Computed values

harmonic transition-state theory on r2SCAN+rVV10//rev-vdW-DF2 run on reaction Ir(C2H4)2(Cp)* → Ir(C2H4)(Cp)* + C2H4* on Ir(211) precovered with 1.6 (Cp) per nm², slab area 1.82 × 10⁻¹⁴ cm² per cell (remark: the same calculation in rev-vdW-DF2 missed its lab check on clean surfaces' barriers; may be too fast, as any rise to the separated fragments isn't counted) finished: log₁₀ of the reaction probability per gas-surface collision at 300 °C, without blocking by the layer = 0.0
HISS run on intact O2 molecule in the interstitial space of amorphous In–Ga–Zn oxide (In/Ga/Zn = 2/1/2), Fermi level at the bottom of the conduction band, with O2 gas as the reference state (remark: a learned potential made the glass; not checked against measurements, and a related check on crystals missed; without dispersion) finished: σ(E_f) across void-adjacent sites for q = -2 = 0.42 eV
GGA-PBEsol run on lone Ta adatom on stepped Al(111) at the B step (triangular microfacet) (remark: the same calculation in r2SCAN+rVV10 missed its lab check on metal adatoms; the adatom is metastable, as it's lower once it enters or rearranges the surface; the adatom is partly embedded, or the surface buckles under it) finished: adsorption energy at the step foot, relative to the free atom (negative = bound) = -6.811 eV
HSE run on interstitial O near the interface of amorphous HfO2 on amorphous In2O3, 2.3 Å into the amorphous In2O3 from interface 2, bonded to 1 In + 1 O at charge +2, bonded to 3 In at charge -2 (remark: one site in one model; a metastable level; the glass itself may hold the carrier; the defect moves or rebonds away from this site; not converged with the cell's size; its depth differs with its charge; this method missed its lab check) finished: ε(-1/-2) − E_VBM, a-In2O3 = 1.72 eV, thermodynamic transition level (-1/-2), energy below the conduction band minimum of amorphous In2O3 = 0.32 eV, ε(-1/-2) − E_VBM, a-HfO2 = 1.76 eV, thermodynamic transition level (-1/-2), energy below the conduction band minimum of amorphous HfO2 = 3.80 eV